First-principles data

With DFT-r2SCAN, we obtain for substitutional Cu on Al sites at the Σ3 (112)[1-10] STGB in CsCl-structured NiAl (solute coverage 2.49 atoms/nm²) a shortest copper-aluminum distance of 2.44 Å, a shortest copper-nickel distance of 2.47 Å and a dilation normal to the GB plane relative to the clean GB of -0.04 Å.
With HSE06-D3(BJ)//r²SCAN+rVV10 with a CCSD(T) cluster correction, we obtain for the etch step (*O)2Si(OH)2 + HF(g) → (*O)SiF(OH)2 + *OH (HF breaking the Si-O back bond; once the site has reacted with 1 H2O) on hydroxylated α-cristobalite SiO2(101) (4.9 OH/nm², single silanols) (in-plane cell area of 1.63 nm²) (remark: not checked against measurements) an energy of adsorption before reaction (negative = favourable) of -0.58 eV and a ΔE (separated reactants → product) of -0.35 eV.
Calculations on the initial uptake of MoCl5 after the inhibitor pyridine (100 Pa; a full layer wherever it stays) on pair of bare Mo(110) and, as its reference, amorphous Ta2O5 with 4.7 OH/nm² (gas-phase precursor at a pressure of 10 Pa) with transition-state theory on optB88-vdW//r²SCAN+rVV10 (no better than guessing on published processes) (remark: r2SCAN+rVV10 missed its lab check on sticking probabilities; first steps on ideal surfaces, not a film's selectivity; one patch of a glass that a learned potential made; the slab has a lower form; this approach missed its lab check on selectivity; uptake on Mo(110) may be too high; uptake on Ta2O5 may be too high) yield a log10 of the uptake rate ratio of Mo(110) to Ta2O5 at 250 °C of 0.0.
Calculations on the ring-opening reaction between aqueous OH⁻ and the strained-SiO2 model compound Si(OH)2O(SiH2O)2 via Si–O scission at Si(OH)2-O (microsolvated by 3 extra waters, 1 mol/L etchant, associative route, not the most favorable path found) with r²SCAN-D4/SMD//B3LYP-D4 (remark: this method missed its lab check) yield a Gibbs free energy barrier at 25 °C (largest rise from the reactants or any preceding minimum) of 65.3 kJ/mol.